First-principles data

- (1 1 -1)-oriented ordered BeGeAs0.5P1.5 surface (C2), top layer GeP, then BeP, from the bulk band edges: r²SCAN ionization energy 5.5 eV
- (1 1 1)-oriented TlI surface (Cmcm), top layer I, then Tl, from the bulk band edges: HSE06 ionization energy 5.9 eV [expt.: TlI (Cmcm): ionisation energy = 5.6 eV (p-type)]